DFT results

We ran PBE0-D3(BJ)//ωB97X-D3(BJ) on the gas-phase dissociative electron attachment e⁻ + i-C3F7I → CF3CICF3⁻ + F (parent molecule: heptafluoro-2-iodopropane) (remark: not checked against measurements) and found that its 0 K thermochemical threshold energy is 1.57 eV.
We ran RPBE ΔSCF on r2SCAN+rVV10 geometries on a surface Ru atom (bonded to 9 Ru, and to C and Cr of the adsorbate; level with the adsorbate-free surface's top heavy atom) beside reacted Cr(CO)6 (split into C4CrO4 (on Ru) and 2 × CO (on Ru)) on clean Ru(0001) surface (coverage 0.99 per nm²) (remark: its lab check passed, but had no case like this; other products may be lower) and found that its Ru 3d5/2 BE (vs. EF, one-point calibration to experiment) is 279.85 eV and its Ru 3d5/2 relative binding energy (substrate line set to zero) is -0.14 eV.
We ran harmonic transition-state theory on rev-vdW-DF2 on HF* dissociation into F* and H* on C-covered Mo(110) (11.6 C atoms nm⁻²) (1.12 nm² cell) (remark: this method missed its lab check on clean surfaces' barriers; the layer has a lower arrangement that the search missed; the surface itself rearranges; counts from the reactant's rearranged layer; the search may have missed a lower arrangement of the layer; may include a further rebuilding of the surface; any barrier to entering the layer is left out) and found that its log10 of the reactive sticking coefficient at 300 °C, neglecting site blocking by the layer is -0.5.
When Cd on Si's site in 3C-SiC in F-43m (charge -2, no free-carrier scattering) is calculated with r2SCAN + T-matrix and Boltzmann transport (remark: this method missed its lab check on dopants that give free carriers; the defect's scattering is probably a little low; may not be converged in the phonon mesh), the defect density required to reduce the lattice thermal conductivity by 10% at 300 K is 1.9e+18 cm⁻³ and the defect density required to reduce the lattice thermal conductivity by 50% at 300 K is 5.7e+19 cm⁻³.
We ran RPBE + dilute-defect thermodynamics on a Ti antisite on the Al site in Al2Ti in Cmmm (the 4j Al site, with the a axis shorter than b) (remark: not checked against measurements) and found that its low-temperature effective formation energy at exact stoichiometry is 1.24 eV.
When complex of one Ni atom on an Si site and one Si vacancy in NiSi in Pnma is calculated with r2SCAN + transition-state theory with r2SCAN vibrations (remark: this method missed its lab check on diffusion in compounds; its lowest form is Ni vacancy plus 2 × Ni on Si's site; a lower path may exist; uses lower magnetic states in which it wasn't relaxed), the lg D of the migrating defect in the [001] direction (c axis), D in cm² s⁻¹, 300 °C is -15.6.
When an O atom (in CH4AlO; bonded to H and Al; accepting an H bond from O) of the adsorbed product of the step O-AlMe2* + H2O → O-AlMe(OH)* + CH4 (earlier: AlMe3 monomer binds at O-H and loses Me as CH4) on α-cristobalite SiO2(101) surface with 4.9 single silanol groups per nm² (coverage 0.61 per nm²) is calculated with r2SCAN+rVV10 (remark: the product may have lower forms), the bond length d(O-H) is 0.96 Å, the bond length d(O-Al) is 1.74 Å, the length of the hydrogen bond accepted from oxygen, measured between H and the acceptor is 1.63 Å and the vertical position with respect to the top non-H surface atom prior to adsorption is 1.2 Å.
When the gas-phase dissociative ionization e⁻ + B(SiMe3)Cl2 → B(SiMe3)Cl + Cl⁺ + 2 e⁻ is calculated with r2SCAN-D4//ωB97X-D3(BJ) (remark: not checked against measurements), the 0 K thermochemical threshold energy is 18.02 eV.
When gaseous TaF2 (name: tantalum difluoride) is calculated with r2SCAN-D4//ωB97X-D3(BJ) (remark: not checked against measurements; a ground state's spin is unsure), the ionisation energy (vertical) is 8.54 eV, the adiabatic ionization energy is 8.02 eV, the vertical electron affinity is 1.09 eV, the adiabatic electron affinity EA_ad is 1.07 eV and the first VDE of the corresponding monoanion is 1.14 eV.
When Mg/Mo co-doped zinc-blende AlN (12.5% Mg and 4.17% Mo, as fractions of cation sites) (stress-free, one quasi-random Al40Mg6Mo2N48 cell) is calculated with r2SCAN+rVV10 (remark: not checked against measurements), the cell length a is 4.424 Å.
We ran LC-ωPBE-D3(BJ)/SMD//B3LYP-D4 on the aqueous reaction SiF3-N(SiH3)2 + HF + H3O⁺ (Si–N cleavage, silicon nitride cluster model) (3 further explicit waters, etchant at 1 mol/L, its parts already together, associative path) (remark: this method missed its lab check) and found that its product-complex free energy at 25 °C, referenced to the free reactants is -34.1 kJ/mol.
We ran B2GP-PLYP-D3(BJ)//ωB97X-D3(BJ) on gaseous AuMe2 (name: dimethylgold) (remark: not checked against measurements) and found that its ionisation energy (vertical) is 8.25 eV, its adiabatic ionization energy is 7.32 eV, its vertical electron affinity is 1.68 eV, its adiabatic electron affinity EA_ad is 2.65 eV and its first VDE of the corresponding monoanion is 3.25 eV.